Computed values

| Compound | Symmetry | System | Theory | Remark | Result |
|---|---|---|---|---|---|
| Y2S2Se | Imm2, No. 44 | - | HSE06 | - | cell volume per atom 27.0 Å³ per atom |
| triclinic BiNbO4 | - | -1% biaxial strain in the (010) plane | r²SCAN | - | largest O–ligand distance in the first coordination shell 2.356 Å; strain component in the direction normal to (010) 0.739 % |
| C18H10Cl2N2O4 | P21/c, No. 14 | at 6 GPa | PET-OMAD-S+D3(BJ) (machine-learned potential) | without LO-TO splitting | top zone-centre optical mode 3188 cm^-1 |
| Fe2Te3O12 | P21/c, No. 14 | - | HISS | not the ground state | computed bandgap energy 4.68 eV |
| MnZn4Sn | R3m | - | r²SCAN | doubtful | total magnetic moment per atom 0.00 μB per atom |
| Fe2NiPd | P4/nmm, No. 129 | - | PET-OMat-S (machine-learned potential) | - | polycrystalline shear modulus in the Voigt-Reuss-Hill approximation 51.15 GPa; modulus of elasticity (Hill average) 139.5 GPa; elastic modulus C11 275.9 GPa; elastic modulus C12 73.30 GPa; elastic modulus C13 153.9 GPa; elastic modulus C33 220.8 GPa |
| Mg2Lu3In | Cmmm, No. 65 | - | r²SCAN | - | computed bandgap energy 0.00 eV |
| Hf5RhRu4 | P4/mmm, No. 123 | - | r²SCAN | - | E_form -0.90 eV/atom |
| Ca4Sn2S3O5 | Pm | -1% biaxial strain in the (001) plane | PBEsol | - | cell volume per atom 17.0 Å³ per atom |
| Lu3S4 | C2/m, No. 12 | - | r²SCAN | - | N(E) within ~0.2 eV of EF 0.231 states/eV per atom |
| BeCd4S5 | I-4, No. 82 | - | r²SCAN | - | hole effective mass mh* harmonically averaged over directions 0.417 m0 |
| Ti3Cu2In3 | P-62m, No. 189 | +1.6% biaxial strain in the (0001) plane | r²SCAN | - | total magnetic moment per atom 0.12 μB per atom |